Within r2SCAN, substitutional H on an O site (H_O) in low-density amorphous InGaZnO$_4$ (5.53 g/cm³) (charge 0, with H bonded to Ga at 1.62 Å, In at 2.10 Å, and 2.60 Å from the nearest O) (remark: a learned potential made the glass) is found to have a Bader charge of H of -0.44 e.

Silicon-site magnesium neighboring silicon-site phosphorus in quartz (silicon dioxide) in P3$_2$21, No. 154 (charge -1, C1 symmetry, local vibrational mode: the 2nd highest of 2, mainly a stretch of O-P, in a phonon gap) was studied in r2SCAN (remark: its lab check passed, but had no case like this), where its change in harmonic vibrational frequency on ¹⁸O labelling of one ¹⁶O lying 1.56 Å from the P of the defect equals -28.3 cm⁻¹.

Within PBEsol, the band of the antisymmetric C-H stretch of CH3 bonded to Ge (2 modes per cell) at the reacting site after the step SiH3CH3(g) → SiH3* + CH3* (at neighbouring atoms of two dimers in one row (bare Ge and bare Ge)) on Si(001)-2×1 with all other surface sites capped by H (2.4 nm² cell) (remark: not checked against measurements; the product may have lower forms) is found to have a surface-normal component of the infrared intensity per cell of 0.1 km/mol.

a substrate-free HfO$_2$ film with a thickness of 8 cation layers, cut parallel to the (110) plane of the polar Pca21 crystal (polar axis c, with 3 H2O taken up on each face per 36 Å² cell) was studied in r2SCAN on r2SCAN+rVV10 geometries (remark: not checked against measurements), where its relative energy (references: bulk monoclinic P21/c and free H$_2$O, 0 K) equals -44.8 meV per cation and its polymorph energy of the bulk from which the slab was cut, measured from the monoclinic (P21/c) bulk equals 61.7 meV per cation.

An O atom (in C9H9O3Ru; bonded to C, and to Ru of the surface; one of 2 alike) of the adsorbed product of the step Ru(dmbd)(CO)3 → C9H9O3Ru* + H* (Ru(dmbd)(CO)3 dissociates at a C-H bond of one of the diene's methyls; dmbd = 2,3-dimethylbutadiene) on Ru(0001), with a quarter layer of O in hcp hollows (2×2) (coverage 0.99 per nm²) was studied in RPBE ΔSCF on r2SCAN+rVV10 geometries (remark: not checked against measurements; the product may have lower forms), where its O 1s CLS after adding the surface's pre-adsorption work function (ref. O bonded to C in Ru(dmbd)(CO)$_3$ gas) equals -2.98 eV.